Calculated properties

Formula; Method; Remark; High-frequency dielectric constant ε∞; Zero-frequency dielectric constant
In₂O₃-Ga₂O₃-SnO₂-HfO₂ glass (molar ratio 44.5:23.5:20.2:11.8); r2SCAN+rVV10; a learned potential made the glass; 4.21; 15.2
In₂O₃-Al₂O₃ glass (34 mol% Al₂O₃, balance In₂O₃); r2SCAN+rVV10; a learned potential made the glass; 3.87; 13.5